{"compound": "IGZO", "space_group": "P2/m", "system": "tin on the indium site next to a zinc vacancy, Ga and Zn ordered in rows, charge -1, on the In site with 6 O at 2.17 to 2.23 Å, atom: O with 2 Ga at 1.84 Å and 1 Zn at 2.12 Å, 2.1 Å from the defect", "method": "r2SCAN ΔSCF", "remark": "such values missed their lab check", "core-level O 1s binding-energy shift (relative to the same site in the perfect crystal) [eV]": -1.12, "core-level O 1s binding-energy shift (relative to the mean over O's sites in the perfect crystal) [eV]": -0.86, "initial-state part of the O 1s shift (relative to the same site in the perfect crystal) [eV]": -1.18, "final-state (screening) part of the O 1s shift (relative to the same site in the perfect crystal) [eV]": 0.06}